First-principles data

[GGA-PBEsol] W2MoCo2Ni7 [C2/m], -3% biaxial strain in the (010) plane: average volume per atom = 11.2 Å3/atom
[r²SCAN+D3(BJ)] trigonal TiRe3S4Se4 [P3m1]: average volume per atom = 19.5 Å3/atom
[r²SCAN+rVV10] trigonal HfPtSe2Te2 [P-3m1]: average volume per atom = 25.5 Å3/atom
[PET-MAD-S 1.6 (machine-learned potential)] rhombohedral IrCu6 [R-3m], -0.5% uniaxial strain along [0001]: average volume per atom = 12.0 Å3/atom